DFT results

Sr2Zn2Sb2O in P63/mmc, (10-11) surface, ending in half a plane of SrZn2 over O by r²SCAN => outward displacement of the outermost Sr atoms relative to the slab centre -0.31 Å, outward displacement of the outermost Zn atoms relative to the slab centre -0.45 Å
Rb2MnCl4 in I4/mmm, (001) surface, ending in Cl over Rb by r²SCAN+U+rVV10 => outward displacement of the outermost Cl atoms relative to the slab centre -0.01 Å
orthorhombic Sr$_{2}$Bi$_{3}$ in Pnna, (110)-oriented surface, terminated by Bi over Bi and Bi by r²SCAN+rVV10 => outward displacement of the outermost Bi atoms relative to the slab centre 0.07 Å
tetragonal Ba$_{5}$Sr$_{4}$ in I4/mmm, (100)-oriented surface, terminated by Sr over 2 Ba and BaSr$_{2}$ by r²SCAN => outward displacement of the outermost Sr atoms relative to the slab centre -0.20 Å
tetragonal CuFeS$_{2}$ (copper iron disulfide) in I$\bar{4}$2d, (110)-oriented surface, terminated by CuFeS$_{2}$ over CuFeS$_{2}$ by r²SCAN => outward displacement of the outermost Cu atoms relative to the slab centre -0.56 Å, outward displacement of the outermost Fe atoms relative to the slab centre -0.87 Å
monoclinic Bi$_{2}$Se$_{3}$ (dibismuth triselenide) in C2/m, (40$\bar{1}$)-oriented surface, terminated by Se over Bi, Se, Bi and Se by r²SCAN+rVV10 => outward displacement of the outermost Se atoms relative to the slab centre -0.48 Å
Chevrel phase YbMo$_{6}$Se$_{8}$, (10$\bar{1}$1)-oriented surface, terminated by half a layer of Yb over Se by r²SCAN => outward displacement of the outermost Yb atoms relative to the slab centre -1.76 Å
Dy2Sn2O7 in Fd-3m, (110) surface, ending in half a plane of O over half a plane of DySn, half a plane of O and DySnO3 by r²SCAN => outward displacement of the outermost O atoms relative to the slab centre -0.13 Å
orthorhombic TaNiP in Pnma, (100)-oriented surface, terminated by Ta over Ni by r²SCAN => outward displacement of the outermost Ta atoms relative to the slab centre -0.46 Å
Bi3ScO6 in R-3, (11-20) surface, ending in Bi over O by r²SCAN => outward displacement of the outermost Bi atoms relative to the slab centre -0.19 Å
RuB in P-6m2, (0001) surface, ending in half a plane of B over Ru by r²SCAN => outward displacement of the outermost B atoms relative to the slab centre -0.30 Å
Ag2AuSiS4 in I-42m, (110) surface, ending in half a plane of Ag over S by r²SCAN => outward displacement of the outermost Ag atoms relative to the slab centre -0.77 Å
monoclinic CaCuP$_{4}$O$_{12}$ in C2/c, (11$\bar{1}$)-oriented surface, terminated by O (out of PO) over half a layer of P, 3 O, P (out of PO) and O by r²SCAN => outward displacement of the outermost O atoms relative to the slab centre 0.33 Å
rhombohedral B$_{13}$C$_{2}$, (0001)-oriented surface, terminated by half a layer of B over 3 B by r²SCAN => outward displacement of the outermost B atoms relative to the slab centre -0.42 Å
monoclinic ZnAl$_{2}$Se$_{2}$S$_{2}$ in C2, (100)-oriented surface, terminated by Se (out of SeS) over S (out of SeS) and ZnAl$_{2}$ by r²SCAN => outward displacement of the outermost Se atoms relative to the slab centre 0.17 Å
orthorhombic CsSmMnSe$_{3}$ in Cmcm, (010)-oriented surface, terminated by Cs over 2 Se by r²SCAN+rVV10 => outward displacement of the outermost Cs atoms relative to the slab centre -0.34 Å
rhombohedral KScO$_{2}$ in R$\bar{3}$m, (10$\bar{1}$4)-oriented surface, terminated by O over KSc by r²SCAN => outward displacement of the outermost O atoms relative to the slab centre -0.10 Å
tetragonal Ba$_{4}$SrCa$_{4}$ in I4/mmm, (110)-oriented surface, terminated by Ba$_{2}$Ca over SrCa$_{2}$ by r²SCAN => outward displacement of the outermost Ba atoms relative to the slab centre 0.08 Å, outward displacement of the outermost Ca atoms relative to the slab centre -0.45 Å
Mg2SnO4 in P4122, (100) surface, ending in Mg (out of Mg2O2) over 2 O by r²SCAN => outward displacement of the outermost Mg atoms relative to the slab centre 0.21 Å
BaCu9Ge4 in I4/mcm, (110) surface, ending in half a plane of Ba over CuGe by r²SCAN => outward displacement of the outermost Ba atoms relative to the slab centre 0.04 Å
orthorhombic Ag$_{3}$(NO$_{3}$)$_{2}$(N$_{3}$) in Cmc2$_{1}$, (110)-oriented surface, terminated by Ag over O by r²SCAN => outward displacement of the outermost Ag atoms relative to the slab centre -0.51 Å
hexagonal Y$_{5}$Ge$_{3}$ in P6$_{3}$/mcm, (0001)-oriented surface, terminated by half a layer of Y over Y$_{3}$Ge$_{3}$ by r²SCAN => outward displacement of the outermost Y atoms relative to the slab centre -0.16 Å
BaMg2Bi2 in I4/mmm, (103) surface, ending in Mg over Bi by r²SCAN+rVV10 => outward displacement of the outermost Mg atoms relative to the slab centre -0.11 Å
tetragonal SrRu$_{2}$P$_{2}$ in I4/mmm, (103)-oriented surface, terminated by Ru over P by r²SCAN => outward displacement of the outermost Ru atoms relative to the slab centre -0.14 Å